Calculated properties

1. SrMn2P2 in Fmmm: HSE06 magnetization M 1.95 Bohr magnetons per atom
2. RuCoPbO₆ in P312: PBEsol magnetization M 0.11 Bohr magnetons per atom
3. RuRh₂In in Fm3̄m: LDA magnetization M 0.56 Bohr magnetons per atom
4. CoCu₅ in P4/mmm, uniaxially strained by +0.75% along [001]: PBEsol magnetization M 0.27 Bohr magnetons per atom
5. MnCr₂Se₄ in P1̄: r²SCAN (remark: doubtful) magnetization M 0.00 Bohr magnetons per atom
6. CaNi₄O₈ in R3̄m: r2SCAN+SOC magnetization M 0.15 Bohr magnetons per atom
7. Hf2CrN3 in Immm, +1.5% biaxial strain in the (001) plane: HSE06 magnetization M 0.47 Bohr magnetons per atom
8. 1T-VSe2 in P-3m1, -0.8% biaxial strain in the (0001) plane: SCAN magnetization M 0.35 Bohr magnetons per atom
9. Cu₂MoBr₆ in R3̄: PBEsol+SOC magnetization M 0.22 Bohr magnetons per atom
10. Ti₃Mg₂ in R3̄m, -2.4% equibiaxial strain in (0001): LDA (VWN) magnetization M 0.29 Bohr magnetons per atom
11. LaLuFe₂O₆ in R32: r²SCAN magnetization M 1.00 Bohr magnetons per atom
12. CdIrF₆ in R3̄: HISS magnetization M 0.12 Bohr magnetons per atom